Simulation summary

crystal & system & theory & remark & result \\
\hline
hydroxylated m-HfO₂(1̄11) (2.3 terminal OH/nm², 2.3 bridging OH/nm²) & reaction Hf(NMe2)4 → Hf(NMe2)3* + NMe2* (with further changes of bonds; Hf(NMe2)4 = tetrakis(dimethylamido)hafnium), A = 1.31 nm², P = 10 Pa & transition-state theory on rev-vdW-DF2//r²SCAN+rVV10 & this method missed its lab check on sticking probabilities; other bonds change too; with estimated vibrations & log10 of the net rate per site in s⁻¹ at 150 °C, ignoring competing reactions 3.9; log10 of the net rate per site in s⁻¹ at 250 °C, ignoring competing reactions 4.1; log10 of the net rate per site in s⁻¹ at 350 °C, ignoring competing reactions 3.6; log10 of the net rate per site in s⁻¹ at 450 °C, ignoring competing reactions 2.0 \\
amorphous Si₃N₄ with surface densities of 4.3 NH₂ and 4.3 NH per nm² & reaction N-H* + RuCpEt(CO)2 → N-RuEt(CO)2* + CpH (RuCpEt(CO)2 = dicarbonyl(cyclopentadienyl)(ethyl)ruthenium) at a full inhibitor layer of acetic acid (bound by AcOH + NH2* → C2H3O2* + NH3; 4.3 per nm²), A = 1.16 nm², P = 10 Pa & transition-state theory on optB88-vdW//r²SCAN+rVV10 & not checked against measurements; its edge-sharing tetrahedra may be unusually reactive; one patch of a glass that a learned potential made; the slab has a lower form; with estimated vibrations & log10 of the net rate per site in s⁻¹ at 150 °C, ignoring competing reactions -22.5; log10 of the net rate per site in s⁻¹ at 250 °C, ignoring competing reactions -18.5; log10 of the net rate per site in s⁻¹ at 350 °C, ignoring competing reactions -15.8 \\